r²SCAN gives a Zn atom (bonded to 4 O; 3.45 Å from the defect) at interstitial H (charge -1; as H on metal; nearest metals In at 1.8 Å, In at 2.0 Å, In at 3.3 Å, Zn at 3.4 Å and Ga at 3.4 Å) in low-density a-InGaZnO4 (ρ = 5.53 g/cm³) (remark: such values missed their lab check; a learned potential made the glass; usually not the lowest form at this charge; the sign means little, as η is near 1) a C_Q (e²qQ/h) of ⁶⁷Zn of 10.3 MHz and a η (EFG) of 0.97.